First-principles data

- hydroxylated hexagonal La2O3(0001) (10.0 OH/nm²), C atom (in C6H17N2OZr; bonded to 3 H and N; one of 2 alike) of the adsorbed product of the step O-Zr(NEtMe)3* + H2O → O-Zr(NEtMe)2(OH)* + HNEtMe (earlier: Zr(NEtMe)4 binds at O-H and loses NEtMe as HNEtMe), areal coverage of 0.83 per square nanometer: r²SCAN+rVV10 (remark: one of several forms of this termination; the surface is metastable, as it has a lower form; the product may have lower forms) minimum C–H bond length 1.09 Å, C-H bond length (max) 1.10 Å, carbon–nitrogen bond length 1.45 Å, height h above the top non-H atom of the adsorbate-free slab 4.3 Å
- Ru(0001) with 1 ML of H in fcc sites, C atom (in C16H41HfN4, which has no bond to the surface; bonded to 2 H, N and C; C-N 1.50 Å, C-C 1.52 Å; one of 3 alike) of reacted Hf(NEt2)4 (turned into C16H41HfN4 (with H from the slab, with no bond to the surface)), areal coverage of 0.63 per square nanometer: r²SCAN+rVV10 (remark: other products may be lower) minimum C–H bond length 1.09 Å, C-H bond length (max) 1.10 Å, height h above the top non-H atom of the adsorbate-free slab 4.0 Å
- F–Si(100)(2×1) with one Si–F bond per dimer atom, C atom (in C2H5; bonded to 2 H and C, and to Si of the surface) of reacted AlEt3 (split into C4H10AlF (with F from the slab, on F) and C2H5 (on Si)), areal coverage of 0.85 per square nanometer: r²SCAN+rVV10 (remark: other products may be lower) minimum C–H bond length 1.09 Å, C-H bond length (max) 1.10 Å, C–C bond length 1.53 Å, r(C_ads–Si_surf) 1.89 Å, height h above the top non-H atom of the adsorbate-free slab 0.3 Å
- AlN(10-10) with one NH2 on each surface Al atom and one H on each surface N atom, C atom (in C6H18N3Sn; bonded to 3 H and N; one of 6 alike) of the adsorbed product of the step N-H* + Sn(NMe2)4 → N-Sn(NMe2)3* + HNMe2, areal coverage of 1.08 per square nanometer: r²SCAN+rVV10 (remark: the product may have lower forms) minimum C–H bond length 1.09 Å, C-H bond length (max) 1.10 Å, carbon–nitrogen bond length 1.46 Å, height h above the top non-H atom of the adsorbate-free slab 2.7 Å
- α-cristobalite SiO2(101) with 4.9 single silanols per nm², C atom (in C8H24N4O3Ta; bonded to 3 H and N; one of 7 alike) of the adsorbed product of the step O-Ta(NMe2)4* + O3 → O-Ta(NMe2)3(NMeCH2-OOOH)* (earlier: Ta(NMe2)5 binds at O-H and loses NMe2 as HNMe2), coverage 0.61 per nm²: r²SCAN+rVV10 (remark: the product may have lower forms) minimum C–H bond length 1.09 Å, C-H bond length (max) 1.10 Å, carbon–nitrogen bond length 1.46 Å, height h above the top non-H atom of the adsorbate-free slab 3.4 Å
- amorphous Al2O3 surface at a coverage of 7.2 OH per nm², C atom (bonded to 2 H, O and C; one of 4 alike) of intact adsorbed Hf(OEt)4, areal coverage of 0.45 per square nanometer: r²SCAN+rVV10 (remark: one small patch, and a learned potential made the glass; the surface is metastable, as it has a lower form; a bond of the surface opens) minimum C–H bond length 1.10 Å, C-H bond length (max) 1.11 Å, carbon–oxygen bond length 1.39 Å, C–C bond length 1.52 Å, height h above the top non-H atom of the adsorbate-free slab 2.2 Å
- bare θ-TaN(0001), ending in Ta, C atom (in C4H12NSi; bonded to 3 H and Si, and to Ta of the surface) of reacted SiMe2(NMe2)2 (split into C4H12NSi (on Ta) and C2H6N (on Ta)), coverage 1.12 per nm²: r²SCAN+rVV10 (remark: the surface is metastable, as it has a lower form; other products may be lower) minimum C–H bond length 1.09 Å, C-H bond length (max) 1.13 Å, carbon–silicon bond length 1.92 Å, r(C_ads–Ta_surf) 2.62 Å, height h above the top non-H atom of the adsorbate-free slab 2.7 Å
- NH/TiN(111) (1 ML, bulk-continuation N sites), C atom (in C6H18N3Ti; bonded to 3 H and N; one of 2 alike) of the adsorbed product of the step N-Ti(NEtMe)3* + NH3 → N-Ti(NH2)(NEtMe)2* + HNEtMe (earlier: Ti(NEtMe)4 binds at N-H and loses NEtMe as HNEtMe), areal coverage of 1.08 per square nanometer: r²SCAN+rVV10 (remark: an idealized termination; the product may have lower forms) minimum C–H bond length 1.09 Å, C-H bond length (max) 1.10 Å, carbon–nitrogen bond length 1.45 Å, height h above the top non-H atom of the adsorbate-free slab 2.8 Å
- monoclinic HfO2 (-111) surface after fluorination (18.3 × 10¹⁴ F atoms/cm²), C atom (bonded to 3 H and N; one of 8 alike) of intact adsorbed Zr(NMe2)4, areal coverage of 0.76 per square nanometer: r²SCAN+rVV10 (remark: the surface is metastable, as it has a lower form; a bond of the surface opens) minimum C–H bond length 1.09 Å, C-H bond length (max) 1.10 Å, carbon–nitrogen bond length 1.46 Å, height h above the top non-H atom of the adsorbate-free slab 4.5 Å
- bare Mo(110) surface, C atom (bonded to 3 H and N; one of 4 alike) of intact adsorbed Mo(NtBu)2(NMe2)2, areal coverage of 0.65 per square nanometer: r²SCAN+rVV10 (remark: at best metastable, as a reacted form is lower) minimum C–H bond length 1.10 Å, C-H bond length (max) 1.11 Å, carbon–nitrogen bond length 1.46 Å, height h above the top non-H atom of the adsorbate-free slab 2.6 Å
- clean (110)-oriented GaAs surface, C atom (in C2H6Al; bonded to 3 H and Al; C-Al 1.97 Å) of the adsorbed product of the step AlMe3 → AlMe2* + Me*, areal coverage of 0.74 per square nanometer: r²SCAN+rVV10 (remark: the product may have lower forms) minimum C–H bond length 1.09 Å, C-H bond length (max) 1.10 Å, height h above the top non-H atom of the adsorbate-free slab 1.7 Å
- bare zinc-blende ZnS(110), C atom (bonded to 3 H and C; one of 2 alike) of intact adsorbed acetylacetone (enol), coverage 0.82 per nm²: r²SCAN+rVV10 minimum C–H bond length 1.09 Å, C-H bond length (max) 1.10 Å, C–C bond length 1.49 Å, height h above the top non-H atom of the adsorbate-free slab 3.2 Å